Calculated properties

O_3≡Si• defect near the SiO2/Si(111) interface (model 2), 1.2 Å into the amorphous SiO2 from interface 1, total charge 0, reaction: Si• + H2 → Si-H + H by HSE06 hybrid DFT (remark: one path at one site in one model; this method missed its lab check) → energy of the initial state relative to the neutral dangling bond alone and H2 in the gas 0.05 eV, energy of the transition state relative to the neutral dangling bond alone and H2 in the gas 0.49 eV, energy of the final state relative to the neutral dangling bond alone and H2 in the gas 0.34 eV, reaction energy from separated reactants to separated products 0.31 eV